First-principles data

Q: What does PBEsol+D3(BJ) give for Cs2RbKCl3F [Pm, no. 6]?
A: The mixing energy relative to Cs2RbKF4 and Cs2RbKCl4 in the P2/m structure is 41.79 meV per atom.